Simulation summary

Crystal & Space group & System & Functional & Remark & Interaction energy of the pair (negative for attraction) [eV] \\
\hline
Ni$_7$PdPt$_8$ & C2/m, #12 & far pair & CHGNet 0.3.0 (machine-learned potential) & - & -0.002 \\
Y$_2$Nb$_{16}$C$_9$ & C2/m, #12 & middle pair & PBEsol & doubtful & -0.155 \\
Nb9Ni2Pt16 & C2/m & far pair & AM05 & doubtful: it includes the strain energy of another functional's geometry & -0.006 \\
Mg3Cd3Hg9P2Te13 & Cm & close pair & r2SCAN & doubtful & -0.167 \\
VAu7Cu8 & Fmmm & close pair & CHGNet 0.3.0 (machine-learned potential) & - & 0.113 \\
Ta$_4$CrCo$_7$ & P2/m, #10 & far pair & r2SCAN & doubtful: it includes the strain energy of another functional's geometry & 0.100 \\
Hf$_7$PdN$_8$ & Cm, #8 & close pair & PBEsol & doubtful & -0.481 \\
HfIn$_7$Bi$_8$ & C2, #5 & close pair & PBEsol & doubtful & -0.272 \\
Ir$_{14}$PtAl$_3$ & Pm, #6 & far pair & HSE06 & doubtful: it includes the strain energy of another functional's geometry & 0.113 \\
Pt$_3$Pd$_3$S$_{11}$Cl & Cm, #8 & close pair & PBE0 & doubtful: it includes the strain energy of another functional's geometry & 0.328 \\
Co5IrPd6 & Cm & far pair & PET-OMat-S (machine-learned potential) & - & 0.233 \\
In$_2$Ga$_6$AsSe$_7$ & P1, #1 & close pair & rVV10 & doubtful: the reference from which the result counts may be unsound & -0.357 \\
In$_6$Al$_5$GeP$_{10}$Sb$_2$ & Cm, #8 & far pair & HSE06 & doubtful: it includes the strain energy of another functional's geometry & 0.116 \\
Cs$_6$Na$_2$Pb$_7$Sb & Cm, #8 & middle pair & HSE06 & doubtful: it includes the strain energy of another functional's geometry & -0.377 \\
Zr$_4$Ni$_7$PdSb$_4$ & Pm, #6 & middle pair & HSE06 & doubtful: it includes the strain energy of another functional's geometry & -0.036 \\
In$_2$Ga$_5$GeP$_2$As$_6$ & Amm2, #38 & far pair & SOGGA11 & doubtful: it includes the strain energy of another functional's geometry & -0.005 \\
Sb$_{12}$P$_2$Se$_{14}$Te$_7$ & P1, #1 & middle pair & HSEsol+SOC & doubtful: it includes the strain energy of another functional's geometry & -0.087 \\
Zr$_2$ZnPd$_8$Ag & I4mm, #107 & far pair & MACE-MPA-0 (machine-learned potential) & doubtful: the result may have an error that comes from the set-up or the analysis & -0.951 \\
Ba4CuPt7 & P2/m & far pair & GAM & doubtful: it includes the strain energy of another functional's geometry & -0.016 \\
Mg$_4$Cd$_4$S$_2$AsTe$_5$ & C2, #5 & far pair & PET-OMat-S (machine-learned potential) & - & 0.604 \\
Y$_{12}$Pb$_2$As$_7$Sb$_7$ & R-3, #148 & far pair & PET-MAD-S 1.6 (machine-learned potential) & - & -0.007 \\
ZrNb$_5$Mo$_{10}$ & Imma, #74 & middle pair & PET-OMat-S (machine-learned potential) & - & -0.009 \\
Ir$_4$ZnSn$_7$ & Fd-3m, #227 & far pair & optB88-vdW & doubtful: it includes the strain energy of another functional's geometry & 0.045 \\
V7PbAl4C4 & Cm & close pair & HSE06 & doubtful: it includes the strain energy of another functional's geometry & -3.133 \\